{"compound": "h-boron nitride", "system": "Be substitutional on B", "method": "the study of a defect (r2SCAN+rVV10, along one configuration coordinate)", "HR factor of the defect": 1.9, "acceptor emission bandwidth at RT [eV]": 0.537}
{"compound": "BaSr3Ti4O12", "space_group": "I4mm, tetragonal", "system": "Al substitutional on Ti", "method": "the study of a defect (r2SCAN, along one configuration coordinate)", "HR factor of the defect": 16.6, "acceptor emission bandwidth at RT [eV]": 0.638}
{"compound": "wolframite-type scandium tantalate", "system": "Mg substitutional on Sc", "method": "the study of a defect (r2SCAN, along one configuration coordinate)", "HR factor of the defect": 23.8, "acceptor emission bandwidth at RT [eV]": 0.716}
{"compound": "BaIn2Te4", "space_group": "Cccm, orthorhombic", "system": "Zn substitutional on In", "method": "the study of a defect (r2SCAN+rVV10, along one configuration coordinate)", "HR factor of the defect": 29.1, "acceptor emission bandwidth at RT [eV]": 0.337}
{"compound": "Pb3TiO5", "space_group": "P21", "system": "Tl on Pb's site", "method": "the study of a defect (r2SCAN, along one configuration coordinate)", "HR factor of the defect": 20.4, "acceptor emission bandwidth at RT [eV]": 0.57}
{"compound": "LaCuW2O8", "space_group": "P-1, triclinic", "system": "Nb substitutional on W", "method": "the study of a defect (r2SCAN, along one configuration coordinate)", "HR factor of the defect": 6.7, "acceptor emission bandwidth at RT [eV]": 0.424}
{"compound": "SnV4O12", "space_group": "C2", "system": "Si on V's site", "method": "the study of a defect (r2SCAN, along one configuration coordinate)", "HR factor of the defect": 14.1, "acceptor emission bandwidth at RT [eV]": 0.668}
{"compound": "SiO2 (silica)", "space_group": "Cm, monoclinic", "system": "N substitutional on O", "method": "the study of a defect (r2SCAN, along one configuration coordinate)", "HR factor of the defect": 11.6, "acceptor emission bandwidth at RT [eV]": 0.828}
{"compound": "Pb8Zr5Ti3O24", "space_group": "Pm, monoclinic", "system": "N substitutional on O", "method": "the study of a defect (r2SCAN, along one configuration coordinate)", "HR factor of the defect": 21.1, "acceptor emission bandwidth at RT [eV]": 0.603}
{"compound": "high-temperature germanium disulfide", "system": "P substitutional on S", "method": "the study of a defect (r2SCAN+rVV10, along one configuration coordinate)", "HR factor of the defect": 9.1, "acceptor emission bandwidth at RT [eV]": 0.33}
{"compound": "BaGeN2", "space_group": "Pbca, orthorhombic", "system": "Ga substitutional on Ge", "method": "the study of a defect (r2SCAN, along one configuration coordinate)", "HR factor of the defect": 8.5, "acceptor emission bandwidth at RT [eV]": 0.423}
{"compound": "AgBO2 (silver metaborate)", "space_group": "Cc, monoclinic", "system": "N substitutional on O", "method": "the study of a defect (r2SCAN, along one configuration coordinate)", "HR factor of the defect": 5.7, "acceptor emission bandwidth at RT [eV]": 0.503}
{"compound": "MgC20N2F28", "space_group": "P-1", "system": "B on C's site", "method": "the study of a defect (r2SCAN+rVV10, along one configuration coordinate)", "HR factor of the defect": 3.5, "acceptor emission bandwidth at RT [eV]": 0.617}
{"compound": "C2S2F4", "space_group": "Pbca, orthorhombic", "system": "O substitutional on F", "method": "the study of a defect (r2SCAN+rVV10, along one configuration coordinate)", "remark": "relaxed again to a volume 10% smaller than its try's", "HR factor of the defect": 14.1, "acceptor emission bandwidth at RT [eV]": 0.558}
{"compound": "HgZn3Se4", "space_group": "Pmn2_1, orthorhombic", "system": "Zn vacancy defect", "method": "the study of a defect (r2SCAN+rVV10, along one configuration coordinate)", "HR factor of the defect": 101.9}
{"compound": "alpha-Al2O3", "space_group": "R-3c", "system": "N on O's site", "method": "the study of a defect (r2SCAN, along one configuration coordinate)", "HR factor of the defect": 16.8, "acceptor emission bandwidth at RT [eV]": 0.825}
{"compound": "Pb3ZrTi2O9", "space_group": "Pmm2, orthorhombic", "system": "Tl substitutional on Pb", "method": "the study of a defect (r2SCAN, along one configuration coordinate)", "HR factor of the defect": 21.7, "acceptor emission bandwidth at RT [eV]": 0.577}
{"compound": "RbGaO2", "space_group": "Pbca", "system": "Zn on Ga's site", "method": "the study of a defect (r2SCAN, along one configuration coordinate)", "HR factor of the defect": 11.4, "acceptor emission bandwidth at RT [eV]": 0.567}